Simulation summary

Calculations on In/Ge(100)-p(2×2) (single adatom, clean surface with buckled dimers) with r²SCAN+rVV10 yield a shortest distance to an Ge atom at the transition state of the lowest-barrier hop of 2.93 Å, a hTS of the easiest hop (zero at the clean surface's outermost atom) of 1.45 Å, a Bader charge at the saddle point of the lowest-barrier hop of 0.47 e and a magnitude of the adatom's Hirshfeld spin moment at the transition state of the lowest-barrier hop of 0.14 μ_B.